## tetragonal Ta₂Ca₃O₈ [I4₁/a], temperature: 600 K
r2SCAN meta-GGA results
50% thermal conductivity accumulation frequency at 100 nm grain size: 52 cm^-1
90% thermal conductivity accumulation frequency at 100 nm grain size: 318 cm^-1